KSrNbPO6 (F-43m, #216) was studied in MACE-MPA-0 (machine-learned potential), where its incompressibility equals 171 GPa.
Within PET-MAD-S 1.6 (machine-learned potential), zinc blende titanium carbide is found to have an incompressibility of 162 GPa. Experimentally, TiC (NaCl structure, Fm-3m) has a bulk modulus of 242 GPa (from elastic constants).
Al (Fm-3m) was studied in DFT-PBE, where its incompressibility equals 79 GPa. In experiments on it, the bulk modulus is 75.2 GPa (isothermal).
Within PET-OMAD-S (machine-learned potential), ScSnSe2I (I-4m2) is found to have an incompressibility of 40 GPa.
Within SevenNet-l3i5 (machine-learned potential), ordered SnS0.8Se0.2 (C2/m, #12) is found to have an incompressibility of 56 GPa.
Within DFT-PBEsol, In4P2AsSb (Cm) is found to have an incompressibility of 56 GPa.
titanium dioxide (P4_2/mnm, #136) (lattice parameters set to SnO2 values) was studied in DFT-PBE, where its incompressibility equals 74 GPa. In experiments on unstrained TiO2 (phase not stated), the bulk modulus is 214 GPa (adiabatic).
Within PET-MAD-S 1.6 (machine-learned potential), germanium-IV is found to have an incompressibility of 60 GPa. Experiment gives Ge (phase not stated) a bulk modulus of 77 GPa (powder, from equation-of-state fit, energy-dispersive X-ray diffraction).